product complex of the gas-phase ligand exchange Ir(MeCp)(chd) + Al(CH3)3 → Ir(CH3)(chd) + Al(MeCp)(CH3)2, singlet; chd: 1,3-cyclohexadiene
functional: ωB97M-V//ωB97X-D3(BJ)
remark: not checked against measurements
enthalpy relative to the separated reactants at 298 K: 32.3 kJ/mol

reaction intermediate of AlF$_3$ + AlH(CH$_3$)$_2$ → AlHF$_2$ + Al(CH$_3$)$_2$F (ligand exchange, gas phase), singlet, with both the old and the new bonds
functional: PW6B95-D3(BJ)//ωB97X-D3(BJ)
remark: not checked against measurements
enthalpy relative to the separated reactants at 298 K: -178.8 kJ/mol

the product complex of the gas-phase reaction WF6 + Si(OH)(OSiH3)3 → W(OSi(OSiH3)3)F5 + HF, singlet; second reactant: a molecular model of a lone silanol; surface modeled: silica
functional: r2SCAN-D4//ωB97X-D3(BJ)
remark: not checked against measurements
enthalpy relative to the separated reactants at 298 K: -37.1 kJ/mol

product complex of the gas-phase reaction Si(CH3)3(OCH3) + Si(OH)(NH2)3 → Si(CH3)3(OSi(NH2)3) + CH3OH, singlet; second reactant: a molecular model of a silanol on nitride; surface modeled: silicon nitride
functional: r2SCAN-D4//ωB97X-D3(BJ)
remark: not checked against measurements
enthalpy relative to the separated reactants at 298 K: -54.4 kJ/mol